r2SCAN on r2SCAN+rVV10 geometries predicts that a surface Si atom (bonded to 3 Si, and to Cl of the adsorbate; 1.2 Å below the adsorbate-free surface's top heavy atom) beside reacted ZrCl4 (split into Cl3Zr (on Si) and Cl (on Si)) on bare Si(111), with adatoms and rest atoms (2×2) (coverage 0.65 per nm²) (remark: the real surface's full reconstruction is left out; other products may be lower) has a ground-state Bader charge of Si of 0.56 e and a net Bader charge of the core-ionized silicon atom, core-hole charge included of -0.64 e.
rev-vdW-DF2 predicts that an ordered monolayer of the alkyne C20H38 (R-C≡CH → RCC* + ½ H2, R = octadecyl) on bare TiN(100) surface (4.48 molecules per nm², 2 per cell) (remark: not checked against measurements) has a ΔE_rxn per molecule (vs uncoated surface + gas, negative if favourable) of -1.80 eV, an area-normalized reaction energy with respect to the uncoated substrate and the vapor (negative values favorable) of -8.1 eV/nm² and a work function of the unfunctionalized surface of 3.19 eV.